Computed values

With r²SCAN on r²SCAN+rVV10 geometries, we obtain for the adsorbed product of the step SiH3(NiPr2) → SiH3* + NiPr2* on bare Mo(110) surface (coverage = 0.89/nm2) (remark: the product may have lower forms) a Φ (with adsorbate) of 3.66 eV.

With r²SCAN on r²SCAN+rVV10 geometries, we obtain for reacted MoOCl4 (split into Cl3MoO (on O and Ru) and Cl (on Ru)) on Ru(0001)-p(2×2)-O (θ = 1/4, hcp sites) (coverage = 0.99/nm2) (remark: other products may be lower) a Φ (with adsorbate) of 5.87 eV.

With r²SCAN on r²SCAN+rVV10 geometries, we obtain for reacted trisilylamine (split into H8NSi3 (on W) and H (on W)) on bare W(110) surface (coverage = 0.88/nm2) (remark: other products may be lower) a Φ (with adsorbate) of 4.56 eV.

Calculations on adsorbed atomic H on TiN(111), with a full layer of O in the places of the next N, and H on one O in three (coverage 1.08 per nm²) with r²SCAN on r²SCAN+rVV10 geometries (remark: an idealized termination; at best metastable, as a reacted form is lower) yield a Φ (with adsorbate) of 2.96 eV.